Q: What does LC-ωPBE-D3(BJ)/SMD//B3LYP-D4 give for the H2F3⁻-induced splitting of the Si–N bond of the water-solvated silicon nitride cluster SiF3-NHSiH3 (extra explicit H2O: 3, etchant: 1 M, path: second alternative to the lowest found, mechanism: associative) (remark: this method missed its lab check; rough, as a constrained structure stands in for a saddle; ωB97M-V's Si-N barriers are far below those from measured etch rates)?
A: The Gibbs energy barrier at 25 °C (largest rise from the reactants or any minimum reached first) is 44.3 kJ/mol.

Q: What does rev-vdW-DF2 give for MoO2Cl2 adsorbed on Mo(110) precovered with 7.1 CO per nm² (1.12 nm² cell) (remark: this method missed its lab check on clean surfaces; it may split as it lands)?
A: The adsorption energy (negative if bound) is -3.79 eV and the change in adsorption energy from the clean surface (positive if weaker) is 1.20 eV.

Q: What does r2SCAN+rVV10 give for the band of the skeletal bend at CH bonded to two C and Ru (mixed with the bend of CH bonded to two C and Ru; the 2nd highest in wavenumber of 3 such; one mode per cell) at the reacting site after the step Ru(EtCp)2 → C14H17Ru* + H* (Ru(EtCp)2 dissociates at a C-H bond of an ethyl's CH3) on Ir(111) + 1/4 ML O (fcc hollows, 2×2) (lateral cell size 1.0 nm²) (remark: the product may have lower forms)?
A: The share of the named motion in the band is 39 %.

Task: estimate the ωB97X-D3(BJ) result for gaseous Nb(tBu)Cl4 (name: (tert-butyl)tetrachloroniobium).
Answer: Hirshfeld charge on the Nb atom 0.74 e, Hirshfeld charge on the tert-butyl ligand -0.02 e, least positive Hirshfeld charge on one Cl atom -0.20 e and most positive Hirshfeld charge on one Cl atom -0.16 e

Task: estimate the LC-ωPBE-D3(BJ)/SMD//B3LYP-D4 result for the oxidative attack of aqueous ClO⁻ on the Si–Ge bond of the SiH(OH)2–GeH3 cluster model of SiGe (explicit solvation by 3 extra waters, 1 molar etchant, oxidation in more than one elementary step) (remark: this method missed its lab check; the change with temperature is unreliable; only the oxidant's O transfer was searched, and its Cl transfer may be much faster; ωB97M-V's barriers for Ge and SiGe are far above those from measured etch rates).
Answer: log10 of the Eyring rate per bond in s⁻¹ (80 °C, 1 mol/L of etchant) 3.1

Q: What does B2GP-PLYP-D3(BJ)//ωB97X-D3(BJ) give for the gas-phase dissociative ionization e⁻ + WCl5(OSiMe3) → WCl4(OSiMe3) + Cl⁺ + 2 e⁻ (remark: not checked against measurements)?
A: The thermochemical threshold energy at 0 K is 15.30 eV.

Task: estimate the HISS result for a Ga dangling bond with N_3 back-bonding and an added S, near the SiO2/GaN interface on the polar faces (interface 1 (SiO2 on Ga-polar GaN(0001)), 0.7 Å into the GaN) (remark: one site in one model; shallow levels aren't counted; a lower structure may be missing; the passivant also bonds to other atoms; the passivant doesn't stay bonded at the defect; the defect moves or rebonds away from this site; its rebonding leaves an atom further out short of a bond; its depth differs with its charge).
Answer: stable charge with the Fermi level at the VBM of GaN 5 e and stable charge with the Fermi level at the CBM of GaN -1 e

Q: What does r2SCAN+rVV10 on rev-vdW-DF2 geometries give for an ordered monolayer of the alcohol C8H18O (R-OH → RO* + H*, R = octyl, H* on a surface anion) on bare tetragonal SrTiO3(001), TiO2-ended (remark: this kind of calculation missed its lab check)?
A: The packing density with the lowest energy per molecule (out of 3.3 and 4.95) is 3.30 molecules/nm².

Q: What does r2SCAN meta-GGA give for hafnium(IV) oxide (Pca2_1) (polar orthorhombic, axes b < c < a, uniaxial tension along [010], other stresses relaxed)?
A: The Young's modulus (at small strain) is 345 GPa.

Task: estimate the HSE06 hybrid DFT result for S_{Si}–Te_{Si} in elemental silicon (total magnetic moment 1 μB for q = +1 and 0 μB for q = 0) (remark: depends on the cell's size; such values missed their lab check).
Answer: emission width at 0 K (electron capture at charge +1) 0.03 eV and emission width at 0 K (hole capture at charge 0) 0.04 eV

Task: estimate the RPBE at r2SCAN's lattice result for Ti_{In}–O_{i} in bixbyite diindium trioxide (q = -1, point group C1).
Answer: bond length O-Ti (at the defect) 1.804 Å

Task: estimate the r2SCAN+rVV10 result for the band of the Hf-Cl stretch of Cl bonded to Hf (2 modes per cell) at the reacting site after the step O-HfCl3* + H2O2 → O-HfCl2(OOH)* + HCl (earlier: HfCl4 binds at O-H and loses Cl as HCl) on α-cristobalite SiO2(101) with 4.9 single silanols per nm² (1.6 nm² cell) (remark: the product may have lower forms; less sure, as it couples to atoms that were held).
Answer: share of the named motion in the band 62 %